SiC (carborundum) (P6_3mc, no. 186), Ge_{i} migration, 4H, +2 charge state by hybrid DFT (HSE06) -> migration barrier within the (0 0 1) plane 2.13 eV
ZnTe (zinc telluride), V_{Te}-mediated Cl_{Te} diffusion, +1 charge state by hybrid DFT (HSE06) (remark: this method missed its lab check) -> migration energy Em for 3D transport 2.02 eV
HfSiO4 (hafnium(IV) silicate), Au_{i} migration, zircon-type, +1 charge state by DFT (r2SCAN) (remark: this method missed its lab check) -> E_mig for diffusion along [0 0 1] 0.19 eV
Ru3Mo (P-6m2, no. 187), migration of the Ru vacancy, path: the easiest by r2SCAN on a learned potential's paths -> migration barrier 1.82 eV